Computed values

- InGaP2 (P3m1), (11-20) surface, 8.1 Å film: DFT (PBEsol) conduction band minimum below the vacuum level 3.82 eV
- sodium perrhenate (I4<sub>1</sub>/a), N incorporated on the O sublattice, 12.5% N doping: r2SCAN meta-GGA total spin moment m<sub>s</sub> of the cell 1 Bohr magnetons
- ordered W<sub>0.5</sub>Mo<sub>0.5</sub>STe (Cm): PET-OMAD-S+D3(BJ) (machine-learned potential) cell volume per atom 20.1 Å³ per atom
- Cs<sub>2</sub>RbI<sub>3</sub> (I4/mmm), (110) slab, slab thickness = 3.8 Å: HSE06@PBE ionization energy 6.05 eV